Calculated properties

Within r²SCAN+rVV10, Au2GeS3 [Cmc21] (remark: has imaginary modes) is found to have a minimum phonon frequency (negative if imaginary) of -12 cm^-1, a max. phonon frequency of 423 cm^-1 and a highest zone-center longitudinal optical phonon frequency of 423 cm^-1. Within r²SCAN, BaWO4 [P21/m] (remark: has imaginary modes) is found to have a minimum phonon frequency (negative if imaginary) of -63 cm^-1 and a max. phonon frequency of 931 cm^-1. BaBiO2(NO3) [Cm] was studied in r²SCAN (remark: has imaginary modes), where its minimum phonon frequency (negative if imaginary) equals -27 cm^-1, its max. phonon frequency equals 1478 cm^-1 and its highest zone-center longitudinal optical phonon frequency equals 1478 cm^-1. Within r²SCAN+U, NiMn(SeO4)2 [P-3m1] (remark: has imaginary modes) is found to have a minimum phonon frequency (negative if imaginary) of -18 cm^-1, a max. phonon frequency of 990 cm^-1 and a highest zone-center longitudinal optical phonon frequency of 987 cm^-1. Within r²SCAN+rVV10, SrSbTe2F [P4/nmm] (remark: has imaginary modes) is found to have a minimum phonon frequency (negative if imaginary) of -84 cm^-1. Ba2CrO5 [C2/m] was studied in r²SCAN (remark: has imaginary modes), where its minimum phonon frequency (negative if imaginary) equals -16 cm^-1, its max. phonon frequency equals 977 cm^-1 and its highest zone-center longitudinal optical phonon frequency equals 976 cm^-1. Within r²SCAN, LuBi3O6 [R-3] (remark: has imaginary modes) is found to have a minimum phonon frequency (negative if imaginary) of -46 cm^-1 and a max. phonon frequency of 653 cm^-1. Within r²SCAN+U, MgCrSi4O10 [P4/ncc] (remark: has imaginary modes) is found to have a minimum phonon frequency (negative if imaginary) of -52 cm^-1 and a max. phonon frequency of 1293 cm^-1.